Computed values

compound  theory  remark  reaction threshold energy from thermochemistry at 0 K [eV]
gas-phase dissociative electron attachment e⁻ + Al(iPr)Cl → Al(iPr) + Cl⁻  r2SCAN-D4//ωB97X-D3(BJ)  not checked against measurements  0.45